First-principles data

formation of SiCl$_3$* and Cl* from SiCl$_4$* on the Ni/Si-terminated NiSi(111) slab at an initial coverage of 2.6 Si* per nm², 1.16 nm² surface supercell by harmonic transition-state theory on RPBE//rev-vdW-DF2 (remark: may be too fast, as any rise to the separated fragments isn't counted; the reactant is unbound in this method, so this means little) → log10 of the forward rate constant in s⁻¹ (200 °C) 3.1, log10 of the forward rate constant in s⁻¹ (300 °C) 4.7, log10 of the forward rate constant in s⁻¹ (400 °C) 5.8
isolated neutral Fe–Hg atom pair, collision: head-on, energy: CM frame, electronic state: lowest found by scalar-relativistic r2SCAN (remark: not checked against measurements) → distance of closest approach (at 1 eV) 2.110 Å, distance of closest approach (at 3 eV) 1.929 Å, distance of closest approach (at 10 eV) 1.680 Å, distance of closest approach (at 30 eV) 1.422 Å, distance of closest approach (at 100 eV) 1.126 Å, distance of closest approach (at 300 eV) 0.880 Å
the aqueous equilibrium [Ge(OH)6]²⁻ + HF ⇌ [GeF(OH)5]²⁻ + H2O by PBE0-D3(BJ)/SMD//B3LYP-D4 with no outer waters (remark: not checked against measurements, and ωB97M-V/SMD's mean absolute error on binding constants is 8.1 log units) → log10 of the equilibrium constant at 25 °C 11.4
isolated neutral Rh–Ta atom pair, lowest state found, referenced to the free atoms by scalar-relativistic PBE0 (remark: not checked against measurements; lacks spin-orbit coupling, which matters here) → interaction energy (1.1 Å apart) 131.0 eV, interaction energy (1.2 Å apart) 78.00 eV, interaction energy (1.3 Å apart) 45.10 eV, interaction energy (1.4 Å apart) 24.77 eV, interaction energy (1.5 Å apart) 12.31 eV, interaction energy (1.6 Å apart) 4.787 eV
the gas-phase dissociative electron attachment e⁻ + AsBr → As + Br⁻ by PBE0-D3(BJ)//ωB97X-D3(BJ) (remark: not checked against measurements) → thermochemical threshold energy at 0 K -0.52 eV
gas-phase negative ion formation via e⁻ + SiCl$_2$Br → SiClBr + Cl⁻ by r2SCAN-D4//ωB97X-D3(BJ) (remark: not checked against measurements) → thermochemical threshold energy at 0 K -0.43 eV
LaIn$_3$ (Pm-3m), after r2SCAN structural relaxation by LAK + Boltzmann transport with a constant relaxation time (remark: the same calculation in r2SCAN missed its lab check on Hall coefficients for a constant mean free path; the mean Hall coefficient's sign depends on the scattering that is assumed) → ordinary weak-field Hall coefficient at 295 K (negative if electron-like) -3.50 ×10⁻¹⁰ m³/C
organosilicate glass (SiCOH) with CH3/Si = 1/3 (Si$_{30}$C$_{10}$O$_{55}$H$_{30}$ model), one CO molecule, at one cell's bottleneck, in a ring of 11 Si and 11 O atoms, centred 1.73 Å from the nearest atom of the undisturbed glass, closest contact O to H 2.29 Å, at the transition state by r2SCAN+rVV10 (remark: the glass is a bond-switching model) → harmonic wavenumber of the guest with the glass held still (highest mode) 2140 cm-1, harmonic wavenumber of the guest with the glass held still (2nd highest mode) 280 cm-1, harmonic wavenumber of the guest with the glass held still (3rd highest mode) 190 cm-1, harmonic wavenumber of the guest with the glass held still (4th highest mode) 140 cm-1, harmonic wavenumber of the guest with the glass held still (5th highest mode) 90 cm-1
dissociation of Mo(N(CH$_3$)$_2$)4* into Mo(CH$_3$NCH$_2$)(N(CH$_3$)$_2$)3* and H* on Mo(110) with 11.4 preadsorbed O atoms per nm², 1.75 nm² surface supercell by rev-vdW-DF2 (remark: this method missed its lab check on clean surfaces' barriers; includes a transfer of charge that depends on the cell, and is probably overstated; an adsorbed state may be short-lived; it may split as it lands; the layer has a lower arrangement that the search missed) → activation barrier from the adsorbed reactant 0.66 eV
Ta$_2$N (ditantalum nitride) (P-31m), Sn diffusing interstitially by PBEsol on r2SCAN geometries (remark: not checked against measurements) → migration barrier (within the (001) plane) 1.39 eV, migration barrier (in all three dimensions) 2.91 eV, solution energy at the highest saddle (against bulk Sn) 10.41 eV
Hf$_{0.5}$Zr$_{0.5}$O$_2$:Sc,Nb (12.5 and 12.5 cat%, respectively) in the monoclinic P21/c phase, σ = 0, single SQS configuration, Hf$_{12}$Zr$_{12}$Sc$_4$Nb$_4$O$_{64}$ by r²SCAN → mean static permittivity (at fixed strain) 20.4, lowest principal static permittivity (at fixed strain) 16.5, middle principal static permittivity (at fixed strain) 21.3, highest principal static permittivity (at fixed strain) 23.3
bare Ru(0001), gain peak (mostly the rock of CH3 bonded to N; the lower in wavenumber of 2 such) in the infrared difference spectrum (after less before, reacting groups only, field normal to the surface, 20 cm-1 line width) of the step Hf(NMe2)4 → Hf(NMe2)3* + NMe2*, 1.0 nm² cell by r2SCAN+rVV10 (remark: not checked against measurements; the product may have lower forms) → infrared intensity gained (per cell, as that of one line of the same height) 2.6 km/mol
reaction Mo((CH3)3CN)2(N(CH3)2)N* → Mo((CH3)3CN)2(N(CH3)2)* + N* on Mo/N-terminated β-Mo2N(001) by optB88-vdW//rev-vdW-DF2 (remark: this method puts whole depositions too far uphill; the program warned about an electronic state) → reaction energy (each species adsorbed separately) -0.10 eV
low-density a-InGaZnO$_4$ model with ρ = 5.53 g·cm⁻³, In atom (bonded to 5 O; to 6 O without the defect; 3.65 Å from the defect) at an O vacancy (charge 0; the missing O was bonded to 2 In and 2 Zn; nearest metals In at 1.6 Å, In at 1.9 Å, Zn at 2.4 Å, Zn at 3.1 Å and Ga at 3.6 Å) by LAK on r2SCAN geometries (remark: such values missed their lab check, which had only other elements; a learned potential made the glass) → quadrupole coupling C_Q of ¹¹⁵In -312 MHz
Ti substituting for Si at the (211) twin boundary in C11b WSi2, one solute atom per 0.85 nm² by GGA-PBEsol (remark: not checked against measurements) → segregation energy from a substitutional site in bulk WSi2 (negative if bound) (most stable site) -2.31 eV
Li2PdH2 (I4/mmm), r2SCAN structure by HSE06 + Boltzmann transport with a constant mean free path (remark: not checked against measurements) → transverse orbital magnetoresistance Δρ/ρ (averaged over three axes, with field times mean free path at 100 T nm) 0.87 %, transverse orbital magnetoresistance Δρ/ρ (averaged over three axes, with field times mean free path at 1000 T nm) 44 %, longitudinal orbital magnetoresistance Δρ/ρ (averaged over three axes, with field times mean free path at 100 T nm) 1.1 %, longitudinal orbital magnetoresistance Δρ/ρ (averaged over three axes, with field times mean free path at 1000 T nm) 54 %
reaction Rh(EtCp)(CO)2(g) → Rh(s) + 19/20 cyclo[C(CHCH3)CHCHCHCH](g) + 2 CO(g) + 7/20 CH4(g) by RPBE//rev-vdW-DF2 (remark: this method missed its lab check, putting depositions too far uphill) → electronic reaction energy 1.94 eV, reaction free energy with each gas at 1 bar (200 °C) 0.13 eV, reaction free energy with each gas at 1 bar (300 °C) -0.21 eV, reaction free energy with each gas at 1 bar (400 °C) -0.55 eV
Cu(111) (clean surface), reaction [C6H5N]H* + RuO4 → [C6H5N]ORuO2(OH)* at a full inhibitor layer of aniline (bound by aniline → C6H6N* + ½ H2; 5.4 per nm²), 1.48 nm² slab cell, gas phase at 10 Pa by transition-state theory on rev-vdW-DF2//r2SCAN+rVV10 (remark: not checked against measurements; with estimated vibrations) → log10 of the net rate per site in s⁻¹, ignoring competing reactions (150 °C) -1.6, log10 of the net rate per site in s⁻¹, ignoring competing reactions (250 °C) -1.6, log10 of the net rate per site in s⁻¹, ignoring competing reactions (350 °C) -3.1
gas-phase negative ion formation via e⁻ + Si(SiH$_3$)Cl → Si(SiH$_3$) + Cl⁻ by CCSD(T)//ωB97X-D3(BJ) (remark: not checked against measurements) → thermochemical threshold energy at 0 K 0.74 eV
tetragonal palladium oxide, after r2SCAN structural relaxation by LAK (remark: it has a gap, or nearly one, in some functional, so may be no metal) → product ρλ of resistivity and mean free path (constant mean free path, along a) 84.9 ×10⁻¹⁶ Ω m², product ρλ of resistivity and mean free path (constant mean free path, along c) 116 ×10⁻¹⁶ Ω m², product ρλ of resistivity and mean free path (constant mean free path, from the conductivity's mean over directions) 93.3 ×10⁻¹⁶ Ω m²
amorphous In-Ga-Zn oxide (In:Ga:Zn = 2:1:1), O atom (bonded to 3 In and 1 Ga; 3.77 Å from the defect) at interstitial H (charge +1; as a hydroxyl; nearest metals Ga at 2.5 Å, In at 2.6 Å, In at 2.6 Å, Zn at 2.8 Å and In at 2.9 Å) by r²SCAN (remark: such values missed their lab check; a learned potential made the glass) → quadrupole coupling C_Q of ¹⁷O 2.62 MHz, field-gradient asymmetry η 0.40
C replacing one Rh atom at a depth of 3.3 Å in Si-terminated RhSi(011) (MnP structure), indexed with b < a < c, C off-site after relaxation by BEEF-vdW on rescaled rev-vdW-DF2 geometries (remark: the same calculation in rev-vdW-DF2 missed its lab check on pure metals; a whole plane shifted sideways, so it may depend on the slab's size) → substitution energy (C taken from gaseous CH4 minus 2 H2, Rh returned to solid Rh) 4.93 eV
Si (Fd-3m), in shear on (001) along [100], other stresses relaxed by r²SCAN (remark: past the first instability in r2SCAN) → volume change (at 24.5% shear strain) -2.5 %, volume change (at 25.6% shear strain) -2.9 %, volume change (at 28% shear strain) -3.9 %, volume change (at 31.5% shear strain) -5.9 %
non-crystalline In–Ga–Zn oxide with [In]:[Ga]:[Zn] = 1:1:2, O atom (bonded to 1 In and 2 Zn; 3.20 Å from the defect) at interstitial H (charge -1; as a hydroxyl; nearest metals Zn at 2.3 Å, In at 2.5 Å, In at 2.8 Å, Zn at 2.8 Å and Ga at 3.1 Å) by LAK on r2SCAN geometries (remark: such values missed their lab check; a learned potential made the glass; it may ionize in a larger cell; metals trap two of the electrons, and in HSE06 such forms are almost never as stable as charge +1; includes a lasting rearrangement of the glass) → quadrupole coupling C_Q of ¹⁷O 2.59 MHz
non-crystalline In–Ga–Zn oxide with [In]:[Ga]:[Zn] = 1:3:2, In atom (bonded to 5 O; 3.63 Å from the defect) at an O vacancy holding two H (charge +2; as one H on metal and a hydroxyl; the missing O was bonded to 2 Ga and 1 Zn; nearest metals Ga at 1.7 Å, Zn at 1.9 Å, Ga at 2.5 Å, Ga at 3.1 Å and In at 3.5 Å) by r²SCAN (remark: not checked against measurements; a learned potential made the glass; without the cell's charged background, about 0.2 eV higher per unit of positive charge; with the core hole its sign may differ) → initial-state In 1s binding-energy shift (relative to its element's mean in the defect-free film) 0.09 eV, initial-state In 1s binding-energy shift (relative to the same atom without the defect) 0.00 eV
near-interface oxygen vacancy in a-Al$_2$O$_3$/a-InGaZnO$_4$, z = 4.3 Å into a-Al$_2$O$_3$ (z = 0 at interface 1), bonding neighbors: 4 Al by TASK (remark: one site in one model; one charge is only metastable; the same calculation in HSE06 missed its lab check) → transition level above valence band of amorphous InGaZnO4 (+1/0) 3.37 eV
β-Ga2O3 (C2/m) with In on 4.17% of the Ga sites (1.6×10²¹ cm⁻³), periodic array of neutral dopants, site beside 6 O, at the undoped r2SCAN lattice, site symmetry m, no spin-orbit coupling by r²SCAN (remark: not checked against measurements) → number of free carriers per dopant in the host's bands 0.00
m-HfO$_2$(001)/a-SiO$_2$ heterostructure, O atom (bonded to 1 Si at 1.71 Å and 2 Hf at 2.10 to 2.12 Å; 2.1 Å from the defect's centre; 0.5 Å into the monoclinic HfO2 from the interface) at an O vacancy (charge +2; 2.6 Å into the monoclinic HfO2 from the interface) in a stack by r2SCAN ΔSCF on HSE06 geometries (remark: atoms' shifts narrowly missed their lab check; one small model of the interface) → core-level O 1s binding-energy shift (relative to the same atom without the defect) 1.37 eV
the gas-phase ion-pair formation e⁻ + YCl → Y⁺ + Cl⁻ + e⁻ by B2GP-PLYP-D3(BJ)//ωB97X-D3(BJ) (remark: not checked against measurements; a ground state's spin is unsure) → thermochemical threshold energy at 0 K 7.91 eV
corundum (alumina), Sb substitutional on Al by HSE (remark: a charge may not be stable; the host's gap may be too narrow) → transition level above valence band (0/-1) 6.81 eV, transition level below conduction band (0/-1) 1.30 eV, transition level above valence band (-1/-2) 6.90 eV, transition level below conduction band (-1/-2) 1.21 eV
Cp/RhAl(110) (Al/Rh-terminated), 1.01 nm² surface supercell by r2SCAN+rVV10//rev-vdW-DF2 (remark: not checked against measurements; at best metastable in rev-vdW-DF2; a forced packing, past saturation; lies above a mixture of thinner and denser layers in rev-vdW-DF2) → mean formation energy per adsorbate (4.9 per nm², against CH4(g) and H2(g)) 6.68 eV
Pca2₁ Hf$_{0.5}$Zr$_{0.5}$O$_2$ with 6.25% Sn on the cation sites, (001) layer biaxially strained by -2%, one Hf$_{15}$Zr$_{15}$Sn$_2$O$_{64}$ quasirandom cell, no configurational averaging by GGA-PBEsol (remark: not checked against measurements) → calculated band gap (counting any defect levels) 3.75 eV